Computed values

Formula & Symmetry & System & Method & Remark & Result & experiment \\
\hline
MoPt8 & I4/mmm & (110) surface, 11.8 Å film & SCAN+rVV10 & - & work function Φ 5.70 eV & - \\
BaCrO$_{4}$ & I4$_{1}$/amd & - & HSE06 & - & formation energy from the elements -2.24 eV per atom & BaCrO4 (Pnma): formation enthalpy = -348.8 kcal/mol (298 K) \\
Ca4Rh2Zn3 & C2/m & (001) surface, 13.1 Å film & LDA & - & work function Φ 1.78 eV & - \\
Fe5Co & P-3m1 & (11-20) surface, 4.0 Å film & PBEsol & - & density of states within about 0.2 eV of the Fermi energy 0.996 states/eV per atom; spin polarisation of the electronic states near the Fermi level -52.53 %; highest spin magnetic moment among all atomic sites 2.659 Bohr magnetons & - \\
Ga2AlN2As & Imm2 & - & MACE-MPA-0 (machine-learned potential) & doubtful: it relaxed to a cell whose proportions differ from the given one's by over 8% & formation energy from the elements -0.46 eV per atom & - \\
BaSi$_{2}$ & P6/mmm & K atom occupying a Ba lattice site (K$_{\mathrm{Ba}}$), 1 of 12 replaced & PBEsol & - & ΔE$_{sub}$ 1.64 eV & - \\
Pb$_{2}$CoTeO$_{6}$ & C2/m & neutral O vacancy defect (Vac$_{\mathrm{O}}$) (site 1 of 2), supercell size: 30 atoms & PBEsol & - & calculated highest occupied to lowest unoccupied eigenvalue gap 0.030 eV & - \\
TlIO3 & R3m & neutral I-on-Tl antisite, 45-atom cell & HSE06 & - & calculated largest E$_{g}$ near the Fermi energy 2.501 eV; calculated highest occupied to lowest unoccupied eigenvalue gap 1.113 eV; net magnetic moment of the simulation cell (spin only) 2 Bohr magnetons; highest spin magnetic moment among all atomic sites 1.310 Bohr magnetons & - \\
YRhPO & P4/nmm & - & LDA & - & density of states within about 0.2 eV of the Fermi energy 0.509 states/eV per atom & - \\
AgCuHgSnS$_{4}$ & I$\bar{4}$ & Bi atom occupying a Sn lattice site (Bi$_{\mathrm{Sn}}$), 1 of 4 replaced & r2SCAN+D3(BJ)+SOC & doubtful: it includes the strain energy of another functional's geometry & ΔE$_{sub}$ 1.60 eV & - \\
TiAu$_{8}$ & I4/mmm & neutral Au vacancy defect (Vac$_{\mathrm{Au}}$) (next to 10 Au and 2 Ti), Au-rich limit, 27-atom supercell & r2SCAN+SOC & doubtful: it includes the strain energy of another functional's geometry & defect formation enthalpy ΔH$_{f}$ 0.71 eV & - \\
Sc$_{4}$Ru$_{3}$Co & I4/mmm & - & HSE03 & - & calculated band-gap energy 0.00 eV & - \\
RbTlI2 & R-3m & (10-10) surface, 7.2 Å film & HSE06 & - & electron affinity (EA) 1.74 eV & - \\
Rh2O3 & Pbcn & (100) surface, 14.5 Å film & PBEsol & - & surface energy 1.53 J/m² & - \\
TeSe$_{2}$ & - & Ta atom occupying a Te lattice site (Ta$_{\mathrm{Te}}$) in a sheet, 1 of 16 replaced & PBEsol & doubtful & ΔE$_{sub}$ -2.13 eV & - \\
Hf$_{3}$Zr$_{5}$N$_{8}$ & P$\bar{1}$ & - & HSE06 & - & density of states within about 0.4 eV of the Fermi energy 0.264 states/eV per atom & - \\